Calculated properties

B3LYP-D4/C-PCM with 12 explicit outer waters gives [Sn(OH)2(H2O)4]²⁺ in aqueous solution (octahedral coordination, spin singlet) a mean bond length from Sn to hydroxide of 2.015 Å, a mean bond length from Sn to water of 2.139 Å, a mean number of hydrogen bonds donated to the outer waters of 10 and a mean number of hydrogen bonds accepted from the outer waters of 4.
B3LYP-D4/C-PCM with 12 explicit outer waters predicts that aqueous-phase [Sn(OH)(H2O)5]3+ (octahedral coordination, spin singlet) has a mean bond length from Sn to hydroxide of 2.016 Å, a mean bond length from Sn to water of 2.104 Å, a mean number of hydrogen bonds donated to the outer waters of 11 and a mean number of hydrogen bonds accepted from the outer waters of 2.